## amorphous Al₂O₃ surface at a coverage of 7.2 OH per nm², surface O atom (bonded to Al, and to Ta of the adsorbate; accepting an H bond from O; 0.3 Å below the adsorbate-free surface's top heavy atom) beside reacted Ta(NtBu)(NEt2)3 (turned into C16H41N4Ta (with H2 from the slab, on O)), surface concentration Γ = 0.45 nm⁻²
r2SCAN+rVV10 results
remark: one small patch, and a learned potential made the glass; the surface is metastable, as it has a lower form; other products may be lower
bond length O-Al: 1.75 Å
bond length O-Ta (to the adsorbate): 1.97 Å
hydrogen-bond length from H to its acceptor (accepted from O): 2.17 Å